Simulation summary

Compound  Case  Theory  Closest bonding distance of adsorbate F to surface Co [Å]
XeF2 on an otherwise clean Co(0001) surface  coverage 1.19 per nm², reacted: split into Xe (unbound) and 2 × F (on Co), 2 Xe-F bonds opened  r²SCAN+rVV10  2.00